Calculated properties

In2Te2Se (Cc) by HSE06 hybrid DFT -> calculated minimum direct band gap 1.69 eV
FeSi22O44(AsO4) (No. 1) by r2SCAN meta-GGA (remark: the magnetic order is undecided) -> magnetic moment 0.1 μB/atom
MgNi2O4 (No. 10) by r²SCAN+U -> ρ_calc 4.89 g/cc, E_compound − E_competing phases 15 meV/atom
Ba2GeSi7O18 (No. 1) by r2SCAN meta-GGA -> enthalpy of formation -2.9 eV/atom
LiCuZnTe2 (No. 156) by HSE06 hybrid DFT -> calculated minimum direct band gap 1.52 eV, calculated electronic band gap Eg with SOC included 1.28 eV, ρ_calc 5.58 g/cc, E_compound − E_competing phases 74 meV/atom
InNb2MoO6 (No. 38) by r2SCAN meta-GGA -> enthalpy of formation -2.2 eV/atom
V4Zn2C3 (P-3m1) by r2SCAN meta-GGA -> cell volume per atom 11 Å^3/atom
CaSc7V7O28(SO4) (No. 23) by HSE06 hybrid DFT -> calculated E_gap 4.4 eV
Ce2Hf5N9 (C2/m) by r2SCAN meta-GGA -> ρ_calc 10.55 g/cc, E_compound − E_competing phases -7 meV/atom, atomisation energy per atom 7.07 eV/atom, Fermi-level density of states 0.23 per eV per atom
TlBiMoO5 (No. 2) by DFT (PBEsol) -> G-modulus 13 GPa, E 33 GPa
PbMn2Ti3O12 (P-421m) by r²SCAN+U -> G-modulus 104 GPa, E 269 GPa
Tl2Ba5F12 (0001) (No. 166) by r²SCAN+rVV10 -> surface formation energy 0.1 J m⁻²
Sc4Hf3ZrFe16 (No. 35) by r2SCAN meta-GGA -> ρ_calc 8.08 g/cc, E_compound − E_competing phases 1 meV/atom, atomisation energy per atom 5.03 eV/atom, Fermi-level density of states 0.35 per eV per atom
Ti2Be2C3 (No. 166) by r2SCAN meta-GGA -> magnetic moment 0.0 μB/atom
ScHf2Ge4VSe12 (No. 5) by r²SCAN+rVV10 -> cell volume per atom 24 Å^3/atom
ZrCuSiAs-type LaZnAsO (103) by r2SCAN meta-GGA (remark: may be polar) -> surface formation energy 0.9 J m⁻²
Mg3ZnSb2N6 (P21), (001) surface by the study of adsorption in HSE06+D4 (starting from r²SCAN+rVV10's structures) -> energy of adsorption of oxygen from D4-corrected HSE06 2.17 eV, energy of adsorption of sulfur from D4-corrected HSE06 -0.23 eV, difference in adsorption energies ΔE_ads(O) − ΔE_ads(S) from D4-corrected HSE06 2.40 eV
BiTa3Nb15Sb10Te31 (No. 156) by r²SCAN+rVV10 -> cell volume per atom 24 Å^3/atom
Y4Zr3Ta4C8 (C2/m) by r2SCAN meta-GGA -> B0 133 GPa
HfSn2O6 (No. 65) by r2SCAN meta-GGA -> G-modulus 101 GPa, E 262 GPa
cristobalite-type BAsO4 by derived from a search for surface states (r²SCAN) -> surface-to-bulk band gap ratio (semilocal DFT) 76 %
Ag3CrF6 (No. 14) by r2SCAN meta-GGA -> enthalpy of formation -2.0 eV/atom
LiBTeO5 (P21/c) by r2SCAN meta-GGA -> cell volume per atom 10 Å^3/atom
Ga2O3 (R-3m) by r²SCAN+rVV10 -> ρ_calc 5.89 g/cc, E_compound − E_competing phases 188 meV/atom, atomisation energy per atom 4.88 eV/atom; vs measured: Ga2O3 (C2/m): cohesive energy = 4.94 eV per atom (heats of formation); Ga2O3 (hexagonal): density = 6440 kg/m³